First-principles data

formula & space group & functional & average volume per atom [A^3/atom] \\
\hline
orthorhombic V-Cu compound VCu$_2$ & Cmcm & r2SCAN & 12 \\
PtTeO & P4/mmm & PBEsol & 17 \\